Calculated properties

When the gas-phase dissociative ionization e⁻ + GeF4(PMe3) → GeF4 + PMe3⁺ + 2 e⁻ is calculated with ωB97M-V//ωB97X-D3(BJ) (remark: not checked against measurements), the thermochemical threshold energy at 0 K is 8.63 eV.

We ran rev-vdW-DF2 on SiCl2F(ads) → SiClF(ads) + Cl(ads) on Si-terminated PtSi(011) (axes b < a < c) (remark: not checked against measurements) and found that its reaction energy (each species adsorbed separately) is -0.34 eV.

We ran ωB97M-V without VV10//ωB97X-D3(BJ) on gaseous NbBr (name: niobium monobromide) (remark: not checked against measurements) and found that its mean static electronic polarizability is 14.5 Å³.

We ran ωB97M-V//ωB97X-D3(BJ) on the gas-phase ion-pair formation e⁻ + SbHMe2 → SbMe2⁺ + H⁻ + e⁻ (remark: not checked against measurements) and found that its thermochemical threshold energy at 0 K is 9.50 eV.

When the reaction O-[C3H9Si]* + Ru(EtCp)2 → O-Ru(EtCp)* + [C3H9Si]EtCp (Ru(EtCp)2 = bis(ethylcyclopentadienyl)ruthenium) at a full inhibitor layer of (dimethylamino)trimethylsilane (bound by SiMe3(NMe2) + H* → SiC3H9* + C2H7N; 3.4 per nm²), less one molecule per cell, on a-InGaZnO4 with an OH site density of 6.9 sites/nm² (cell footprint 1.16 nm², gas pressure set to 10 Pa) is calculated with transition-state theory on rev-vdW-DF2//r²SCAN+rVV10 (remark: not checked against measurements; from a constrained structure, not a true saddle; one patch of a glass that a learned potential made; the final products' energy is unknown; the slab has a lower form; with estimated vibrations), the log10 of the net rate per site in s⁻¹, ignoring competing reactions (150 °C) is -61.9, the log10 of the net rate per site in s⁻¹, ignoring competing reactions (250 °C) is -50.4 and the log10 of the net rate per site in s⁻¹, ignoring competing reactions (350 °C) is -42.6.

We ran optB88-vdW//rev-vdW-DF2 on a CH adsorbate layer on the Al-terminated (110) surface of γ-TiAl (lateral cell area: 1.37 nm²) (remark: not checked against measurements) and found that its mean formation energy per adsorbate (0.7 per nm², against CH4(g) and H2(g)) is 0.67 eV, its mean formation energy per adsorbate (2.2 per nm², against CH4(g) and H2(g)) is 0.65 eV, its mean formation energy per adsorbate (4.4 per nm², against CH4(g) and H2(g)) is 0.80 eV and its mean formation energy per adsorbate (6.6 per nm², against CH4(g) and H2(g)) is 1.01 eV.

We ran HSE06 on a stack of nitrided SiO2 on Si(001) (interface ID: 2) (remark: one small model of the interface; this method missed its lab check) and found that its valence band offset (VBM of Si less that of amorphous SiO2) is 3.77 eV and its conduction band offset (CBM of amorphous SiO2 less that of Si) is 2.58 eV.

When the Sc_Ga-Mg_Ga complex in GaN (charge -1, Cs symmetry, local vibrational mode: the highest of 3, in a phonon gap) is calculated with r2SCAN (remark: its lab check passed, but had no case like this), the isotope shift of the harmonic wavenumber (²⁶Mg in place of ²⁴Mg at the defect's Mg) is -5.8 cm-1.

We ran r²SCAN with half a core hole on an O atom (of a hydroxyl; neighbours Zn at 1.98 Å (which has 4 O), In at 2.17 Å (5 O), Zn at 2.33 Å (5 O); H at 0.996 Å; 1.0 Å from the defect) at interstitial H (charge +1; as a hydroxyl; nearest metals Zn at 2.5 Å, In at 2.6 Å, Zn at 2.6 Å, Zn at 2.6 Å and Zn at 2.6 Å) in amorphous InZnO_x (In/Zn = 1/3) (remark: such values missed their lab check; a learned potential made the glass) and found that its shift of the onset of the O K-edge absorption (relative to the same atom without the defect) is 1.96 eV and its shift of the centroid of the O K-edge absorption (relative to the same atom without the defect) is 1.24 eV.

When the reaction O-H* + Hf(NMe2)4 → O-Hf(NMe2)3* + HNMe2 (Hf(NMe2)4 = tetrakis(dimethylamido)hafnium) at a full inhibitor layer of aniline (bound by aniline + OH* → C6H6N* + H2O; 3.9 per nm²), less one molecule per cell, on a-Ta2O5 with an OH site density of 4.7 sites/nm² (cell footprint 1.27 nm², gas pressure set to 10 Pa) is calculated with transition-state theory on r²SCAN+rVV10 (remark: not checked against measurements; from a constrained structure, not a true saddle; one patch of a glass that a learned potential made; the slab has a lower form; the top may be a constrained point on the way into the layer; with estimated vibrations), the Arrhenius activation energy of the reaction from the adsorbed state (250 °C) is 0.25 eV, the log10 of the prefactor of the reaction from the adsorbed state in s⁻¹ (250 °C) is 8.5, the log10 of the rate constant of the reaction from the adsorbed state in s⁻¹ (250 °C) is 6.1, the log10 of the reverse rate constant in s⁻¹ (250 °C) is 1.8 and the log10 of the reaction probability per collision (250 °C) is -6.5.

When Zn-doped polar orthorhombic Hf0.5Zr0.5O2 (Pca2₁) with Zn on 3.12% of cation sites and charge-compensating vacancies on 1.56% of O sites ((001) film, 0% biaxial strain, Zr16Hf15ZnO63 SQS cell, single domain, axis 1 = long axis, axis 3 ∥ P (fluorite reference)) is calculated with LDA (remark: not checked against measurements), the piezoelectric constant e33 is -1.51 C/m², the piezoelectric constant e31 is -1.16 C/m², the piezoelectric constant e32 is -1.57 C/m², the piezoelectric constant e15 is -0.14 C/m² and the piezoelectric constant e24 is 0.71 C/m².

We ran TASK on a stack of pseudomorphic GaP on Si(001) (interface ID: 2) (remark: not checked against measurements) and found that its conduction band offset (CBM of GaP less that of Si) is 0.48 eV.

When an O atom (bonded to 2 Hf at 2.01 to 2.12 Å and 1 Al at 2.04 Å; 2.3 Å from the defect's centre; 1.0 Å into the amorphous HfO2 from the interface) at an O vacancy (charge 0; 1.0 Å into the amorphous Al2O3 from the interface) in a stack of amorphous HfO2 on amorphous Al2O3 is calculated with r²SCAN ΔSCF on HSE06 geometries (remark: atoms' shifts narrowly missed their lab check; one small model of the interface), the core-level O 1s binding-energy shift (relative to the mean line inside the amorphous HfO2 without the defect) is -0.08 eV.

When the reaction CHCHCCH* → CHCCHC* + H* on Ru(10-11) is calculated with harmonic transition-state theory on r²SCAN+rVV10//rev-vdW-DF2 (remark: the same calculation in rev-vdW-DF2 missed its lab check on barriers), the log10 of the forward rate constant in s⁻¹ (200 °C) is 8.9, the log10 of the forward rate constant in s⁻¹ (300 °C) is 9.6, the log10 of the forward rate constant in s⁻¹ (400 °C) is 10.2 and the log10 of the backward rate constant in s⁻¹ (300 °C, per site at unit coverages) is 5.3.

When a bilayer of WSSe (Se-W-S from the bottom) on MoSSe (Se-Mo-S from the bottom) midway between AbA BcB and AbA CaC stacking (site order bottom to top, uppercase = anion, coherently strained layers) is calculated with r²SCAN+rVV10 (remark: not checked against measurements), the energy relative to AbA BcB stacking is 11.15 meV per unit cell, the interlayer spacing between the facing atomic planes is 3.294 Å and the electrostatic potential step (vacuum above minus below) is -1351.6 mV.

When the seventh intermediate in the aqueous cleavage of the Si-N bond of Si(NH2)2F-NHSiH3 (a cluster model of silicon nitride) by water (helped by H2SO4) (3 further explicit waters, etchant at 1 mol/L, its parts already together, associative path; at this point: adduct) is calculated with B3LYP-D4/C-PCM, the Si-N distance (bond to the leaving group) is 1.938 Å.

When the gas-phase ion-pair formation e⁻ + HfCp2Br2 → HfCp2Br⁺ + Br⁻ + e⁻ is calculated with B2GP-PLYP-D3(BJ)//ωB97X-D3(BJ) (remark: not checked against measurements), the thermochemical threshold energy at 0 K is 6.72 eV.

We ran HSE06-D3(BJ) on r²SCAN+rVV10 geometries on single-layer GaSe covered by an antiparallel ZrSe2 monolayer in the AbbA AcB arrangement (site order bottom to top, uppercase = anion, coherently strained layers) (remark: not checked against measurements) and found that its electrostatic potential step (vacuum above minus below) is -105.1 mV.

We ran r2SCAN on wz-Al0.67Sc0.33N with a cation-site La concentration of 16.7% (uniform switching path through layered-hexagonal, (0001) film, ε_biax = +1%, one quasirandom Al24Sc16La8N48 cell) (remark: the same calculation in r2SCAN+rVV10 missed its lab check; real films switch at far lower fields) and found that its intrinsic coercive field from the path's steepest slope (forward) is 21.5 MV/cm and its intrinsic coercive field from the path's steepest slope (backward) is 22.2 MV/cm.

When the reaction Mo(CO)6 → Mo(CO)5* + CO at a full inhibitor layer of hexanethiol (bound by HexSH + OH* → C6H13S* + H2O; 4.5 per nm²), less one molecule per cell, on a-Al2O3 with an OH site density of 7.2 sites/nm² (slab cell with a surface area of 1.11 nm²) is calculated with HSE06-D3(BJ)//r²SCAN+rVV10 (remark: not checked against measurements; one patch of a glass that a learned potential made; the slab has a lower form), the reaction energy (from the separated reactants to the separated products) is 0.89 eV.

We ran transition-state theory on optB88-vdW//r²SCAN+rVV10 on the reaction Hf(OtBu)4 → C16H35HfO4* + H* (by C-H scission; Hf(OtBu)4 = tetrakis(tert-butoxo)hafnium) at a full inhibitor layer of pyridine (bound by pyridine → C5H4N* + ½ H2; 4.7 per nm²), less one molecule per cell, on Cu(111) (clean surface) (cell footprint 1.48 nm², gas pressure set to 10 Pa) (remark: not checked against measurements; assumes that the H is carried off; with estimated vibrations) and found that its log10 of the net rate per site in s⁻¹, ignoring competing reactions (150 °C) is -11.9, its log10 of the net rate per site in s⁻¹, ignoring competing reactions (250 °C) is -10.7 and its log10 of the net rate per site in s⁻¹, ignoring competing reactions (350 °C) is -9.8.

We ran r²SCAN + defect scattering theory on Al_Si in cubic Mo3Si (#223) (remark: not checked against measurements) and found that its residual resistivity in the dilute limit is 0.535 μΩ cm per at.%.

We ran r²SCAN ΔSCF on r²SCAN+rVV10 geometries on a surface Mg atom (bonded to 5 O; 1.1 Å below the adsorbate-free surface's top heavy atom; one of 2 alike) beside intact adsorbed SiCl4 on hydroxyl-covered MgO(111) bearing 13.1 bridge-bonded OH per nm² (adsorbate coverage of 1.09 per nm²) (remark: its lab check passed, but had no case like this; its calibration, in a metal, may not carry over; a bond of the surface opens) and found that its core-level Mg 2p3/2 binding energy (from the vacuum level of the adsorbate-free surface, calibrated to one measured line) is 51.83 eV.

When interstitial Ti in AlSb (F-43m) (in the growth that favours it most, with chemical potentials relative to the elements of -0.97 eV for Ti) is calculated with r²SCAN+rVV10 with HSE06 band edges (remark: a lower state may be missing; not checked against measurements), the formation energy with Fermi level at valence band top (charge +2) is 0.81 eV, the formation energy with Fermi level at valence band top (charge +1) is 1.04 eV, the formation energy with Fermi level at valence band top (charge 0) is 2.64 eV, the formation energy with Fermi level at valence band top (charge -1) is 4.51 eV, the formation energy with Fermi level at valence band top (charge -2) is 6.78 eV and the formation energy with Fermi level in mid gap is 1.92 eV.

When wurtzite AlN with Mg on 12.5% of the cation sites and Zr on 12.5% of the cation sites, with the dopants filling adjacent basal planes in turn (stress-free, Al36Mg6Zr6N48 cell, single domain) is calculated with r²SCAN+rVV10 (remark: not checked against measurements), the elastic constant C11 is 333 GPa, the elastic constant C12 is 122 GPa, the elastic constant C13 is 112 GPa, the elastic constant C33 is 317 GPa and the elastic constant C44 is 73 GPa.

We ran rev-vdW-DF2 on Mo(cyclo[CCHCHCHCHCH]) adsorbed on Si-terminated tetragonal MoSi2(112) and found that its net Bader charge on the adsorbate is -0.41 e, its work function change on adsorption (one adsorbate per 1.24 nm²) is -0.62 eV and its highest harmonic wavenumber of the adsorbate is 3111 cm-1.

When an O atom (bonded to 4 In; 2.96 Å from the defect) at interstitial H (charge +1; as a hydroxyl; nearest metals In at 2.4 Å, In at 2.4 Å, In at 2.8 Å, In at 2.9 Å and In at 3.3 Å) in amorphous In2O3 is calculated with r2SCAN (remark: not checked against measurements; a learned potential made the glass; without the cell's charged background, about 0.2 eV higher per unit of positive charge; with the core hole its sign may differ), the initial-state O 1s binding-energy shift (relative to its element's mean in the defect-free film) is -0.14 eV and the initial-state O 1s binding-energy shift (relative to the same atom without the defect) is 0.11 eV.

We ran B2GP-PLYP-D3(BJ)//ωB97X-D3(BJ) on the gas-phase ion-pair formation e⁻ + Si(nBu)Cl3 → SiCl3⁻ + nBu⁺ (rearranged) + e⁻ (remark: not checked against measurements) and found that its thermochemical threshold energy at 0 K is 8.06 eV.

When the sublimation 1/2 Zn2(C7H16NO)2(Et)2(s) → ZnC9H21NO(g) (C7H16NO has SMILES CN(C)CCC(C)(C)[O-]) (molecular crystal, space group P21/c, Z = 2 in the primitive cell) is calculated with PBE0-D4//rev-vdW-DF2 (remark: the same calculation in rev-vdW-DF2 missed its lab check on differences between like compounds), the static sublimation energy (no vibrations) is 142.2 kJ/mol and the sublimation enthalpy at 298 K is 138.3 kJ/mol.

We ran PBEsol ΔSCF on r²SCAN+rVV10 geometries on a surface Hf atom (bonded to 5 O and F, and to Cl of the adsorbate; 3.2 Å below the adsorbate-free surface's top heavy atom) beside reacted MoO2Cl2 (split into ClMoO2 (on Hf and O) and Cl (on Hf)) on amorphous HfO2 with 6.7 F per nm² (coverage 0.84 per nm²) (remark: its lab check passed, but had no case like this; one small patch, and a learned potential made the glass; the surface is metastable, as it has a lower form; other products may be lower; less sure for a transition metal in a compound) and found that its core-level Hf 4f7/2 binding-energy shift (relative to the substrate's own line) is 0.22 eV.

We ran CCSD(T)//ωB97X-D3(BJ) on the dissociative attachment of a free electron to Al(CF3)Cl (gas phase, products Al(CF3)⁻ and Cl) (remark: not checked against measurements) and found that its thermochemical threshold energy at 0 K is 2.65 eV.

We ran PBEsol on a (110) superlattice of rock-salt SrO and BaO (2 and 1 cation planes in turn, stress-free, space group Immm, pseudocubic axes a ≤ b) (remark: the same calculation in PBEsol on the r2SCAN+rVV10 structure missed its lab check) and found that its optical permittivity along a is 4.02, its optical permittivity along b is 4.02 and its optical permittivity along c is 4.05.